| Compound | Space group | System | Functional | Remark | Result |
|---|---|---|---|---|---|
| NbW6 | C2/m | - | WC | - | electronic density of states near the Fermi level (within about 0.2 eV) 0.382 states/eV per atom |
| tetragonal Hg2 Pt1 | P4/mmm | -1.5% uniaxial strain along [110] | WC | - | electronic density of states near the Fermi level (within about 0.2 eV) 0.341 states/eV per atom |
| TaRu | P4/mmm | - | DFT (PBEsol) | - | electronic density of states near the Fermi level (within about 0.2 eV) 0.979 states/eV per atom; ⟨v$_F$⟩ 4.981 10⁵ m/s |
| RuNiAl2 | P21 | - | DFT (PBEsol) | - | electronic density of states near the Fermi level (within about 0.2 eV) 0.476 states/eV per atom |
| hexagonal Ge1 Pd3 Si2 Ti3 | P$\bar{6}$2m | at 12 GPa | TPSS | - | electronic density of states near the Fermi level (within about 0.2 eV) 0.493 states/eV per atom |
| NiAs-type AlAs | P6$_3$/mmc | - | DFT (LDA) | - | electronic density of states near the Fermi level (within about 0.2 eV) 0.199 states/eV per atom; ⟨v$_F$⟩ 6.729 10⁵ m/s |
| rhombohedral Ba1 C1 Se1 Sn1 | R3m | at 2 GPa | DFT (PBE) | doubtful | electronic density of states near the Fermi level (within about 0.2 eV) 0.338 states/eV per atom |
| rhombohedral Cl1 Nb1 Sb1 | R3m | - | DFT (r2SCAN) | - | electronic density of states near the Fermi level (within about 0.2 eV) 0.473 states/eV per atom; ⟨v$_F$⟩ 4.669 10⁵ m/s |
| rhombohedral S1 Se1 Ti1 | R3m | - | PBE+D3(BJ) | doubtful | electronic density of states near the Fermi level (within about 0.2 eV) 0.298 states/eV per atom |
| hexagonal Cu1 Si1 Zn1 | P$\bar{6}$2m | - | DFT (PBEsol) | - | electronic density of states near the Fermi level (within about 0.2 eV) 0.395 states/eV per atom |
| hexagonal Hf1 Mo1 N2 | P$\bar{6}$m2 | - | RPBE | - | electronic density of states near the Fermi level (within about 0.2 eV) 0.632 states/eV per atom; ⟨v$_F$⟩ 2.648 10⁵ m/s |
| cubic Au1 Ca3 N1 | Pm$\bar{3}$m | - | PBEsol+D3(BJ) | - | electronic density of states near the Fermi level (within about 0.2 eV) 0.497 states/eV per atom |
| orthorhombic Mo2 Nb1 P4 Ta1 | Amm2 | +1.5% biaxial strain in the (001) plane | DFT (PBE) | - | electronic density of states near the Fermi level (within about 0.2 eV) 0.499 states/eV per atom; energy relative to the unstrained structure 8.193 meV/atom; ⟨σ$_∥$⟩ (tension positive) 5.779 GPa |
| tetragonal Ga1 Ge1 Sb1 Te4 | I$\bar{4}$m2 | - | DFT (LDA) | - | electronic density of states near the Fermi level (within about 0.2 eV) 0.517 states/eV per atom |
| hexagonal Ga1 Sn1 Zr6 | P$\bar{6}$m2 | - | DFT (PBE) | doubtful: the average over energy may be far from the value at the Fermi level itself, and can even change the other way | electronic density of states near the Fermi level (within about 0.2 eV) 0.644 states/eV per atom |
| rhombohedral Al1 As1 B1 Sb1 | R3m | +1.5% biaxial strain in the (0001) plane, other dimensions held | PBE+D3(BJ) | - | electronic density of states near the Fermi level (within about 0.2 eV) 0.168 states/eV per atom; ⟨v$_F$⟩ 3.808 10⁵ m/s; energy relative to the unstrained structure 3.585 meV/atom; ⟨σ$_∥$⟩ (tension positive) 1.871 GPa |
| cubic Al4 Ir3 Rh1 | Im$\bar{3}$m | - | RPBE | doubtful | electronic density of states near the Fermi level (within about 0.2 eV) 0.275 states/eV per atom |
| TiMoCoAl | Pmmm | - | DFT (PBEsol) | - | electronic density of states near the Fermi level (within about 0.2 eV) 1.106 states/eV per atom; ⟨v$_F$⟩ 2.956 10⁵ m/s |
| rock-salt HfN | - | - | r2SCAN+SOC | - | electronic density of states near the Fermi level (within about 0.2 eV) 0.298 states/eV per atom; ⟨v$_F$⟩ 10.89 10⁵ m/s |
| hexagonal Ag4 Bi1 In1 | P$\bar{6}$m2 | at 8 GPa | DFT (PBEsol) | - | electronic density of states near the Fermi level (within about 0.2 eV) 0.311 states/eV per atom |
| rhombohedral Ag1 O3 P1 | R$\bar{3}$c | - | DFT (r2SCAN) | doubtful | electronic density of states near the Fermi level (within about 0.2 eV) 0.159 states/eV per atom |
| monoclinic Al5 Ga3 Sr2 | P2 | - | DFT (PBEsol) | - | electronic density of states near the Fermi level (within about 0.2 eV) 0.237 states/eV per atom |
| bcc Ta | - | - | LDA+SOC | - | electronic density of states near the Fermi level (within about 0.2 eV) 1.378 states/eV per atom; ⟨v$_F$⟩ 5.931 10⁵ m/s |
| ZrAgZnC2 | I-4m2 | -1.6% biaxial strain in the (001) plane | DFT (PBE) | - | electronic density of states near the Fermi level (within about 0.2 eV) 0.439 states/eV per atom; energy relative to the unstrained structure 5.983 meV/atom; ⟨σ$_∥$⟩ (tension positive) -3.208 GPa |